Compound & Space group & System & Functional & Remark & Result \\
\hline
C10H6As4O4 & Fmmm & - & v2-sregTM & - & D(E) averaged from about 0.4 eV below to about 0.4 eV above EF 0.058 states/eV per atom \\
NaHg intermetallic & Cmcm & P = 3 GPa & DFT-r2SCAN & - & D(E) averaged from about 0.4 eV below to about 0.4 eV above EF 0.364 states/eV per atom \\
RhNiSi3Ge & P2_1/m & - & DFT-r2SCAN & doubtful: the average over energy may be far from the value at the Fermi level itself, and can even change the other way & D(E) averaged from about 0.4 eV below to about 0.4 eV above EF 0.228 states/eV per atom \\
Ir2CoPtSi2 (iridium cobalt platinum silicide) & P3m1 & - & HISS & - & D(E) averaged from about 0.4 eV below to about 0.4 eV above EF 0.258 states/eV per atom; spin polarization near EF 4.06 %; maximum local spin moment 2.262 Bohr magnetons \\
MnFe5Ni2 & P4/mmm & - & DFT-PBEsol & - & D(E) averaged from about 0.4 eV below to about 0.4 eV above EF 1.403 states/eV per atom; spin polarization near EF -21.94 %; maximum local spin moment 2.432 Bohr magnetons; configurational energy (I4/mmm ordering taken as zero) 2.504 meV per atom \\
Ba3Ag3AlCd2Ge6 & F222 & - & DFT-PBEsol & - & D(E) averaged from about 0.4 eV below to about 0.4 eV above EF 0.270 states/eV per atom \\
NbNiGe (niobium nickel germanide) & Pnma & (001)-plane biaxial strain: -1% & DFT-r2SCAN & - & D(E) averaged from about 0.4 eV below to about 0.4 eV above EF 0.589 states/eV per atom; strain energy per atom 3.173 meV per atom; average in-plane normal stress (+ tensile, − compressive) -3.456 GPa \\
HfZrSbAs & P-6m2 & - & DFT-PBEsol & - & D(E) averaged from about 0.4 eV below to about 0.4 eV above EF 0.282 states/eV per atom \\